Computed values

* gas-phase SH elimination from SnH3(SH)⁻ yielding SnH3⁻: ωB97M-V//ωB97X-D3(BJ) (remark: not checked against measurements) dissociation energy D_0 1.52 eV
* F atom loss from gas-phase ReOF2⁻ to give ReOF⁻: ωB97M-V//ωB97X-D3(BJ) (remark: not checked against measurements; a ground state's spin is unsure) dissociation energy D_0 4.89 eV
* the gas-phase dissociation RuMe(CO)⁺ → RuMe + CO⁺: ωB97M-V//ωB97X-D3(BJ) (remark: not checked against measurements) dissociation energy D_0 8.66 eV
* gas-phase dissociation S2⁺ → S⁺ + S, parent molecule: disulfur: ωB97M-V//ωB97X-D3(BJ) (remark: not checked against measurements) dissociation energy D_0 5.55 eV